Simulation summary

Crystal	Symmetry	Theory	Remark	Electronic density of states near the Fermi level (within about 0.4 eV) [states/eV per atom]
Ta2NbN3	P-6	GGA-PBE	doubtful	0.124
Zr2CN	P4/mmm	r²SCAN	-	0.237